Compound & Symmetry & Case & Theory & Remark & E_f [eV] \\
\hline
Ir2Al3 & P-3m1 & neutral Al vacancy (6-fold site), 45-atom cell, Al-rich & OFR2 & doubtful: it includes the strain energy of another functional's geometry & 3.15 \\
Ag6InGa8 & R-3 & In(Ga)^{0} (10-fold site), 30-atom simulation cell, with respect to the elemental phases & DFT-PBEsol & - & 0.27 \\